Simulation summary

formula	system	method	remark	lower bound of log₁₀(r_A/r_B) with A = O-covered W and B = SiO₂ at 150 °C	lower bound of log₁₀(r_A/r_B) with A = O-covered W and B = SiO₂ at 250 °C	lower bound of log₁₀(r_A/r_B) with A = O-covered W and B = SiO₂ at 350 °C	upper limit of log10 of the uptake rate on O-covered W over that on SiO₂ at 150 °C	upper limit of log10 of the uptake rate on O-covered W over that on SiO₂ at 250 °C	upper limit of log10 of the uptake rate on O-covered W over that on SiO₂ at 350 °C
half-monolayer threefold-hollow O on W(110) in a 2×1 arrangement versus amorphous SiO₂ with 4.1 surface OH per nm²	initial uptake of tricarbonyl(trimethylenemethane)ruthenium with no inhibitor, precursor at 10 Pa	transition-state theory on rev-vdW-DF2//r2SCAN+rVV10 (no better than guessing on published processes)	this method missed its lab check on sticking probabilities; first steps on ideal surfaces, not a film's selectivity; one patch of a glass that a learned potential made; the limits are for a further step that takes 1 s or no time; the reference surface relaxed to a lower form; the slab has a lower form; this approach missed its lab check on selectivity; uptake on O-covered W is rough	0.8	0.5	0.5	8.0	8.5	9.0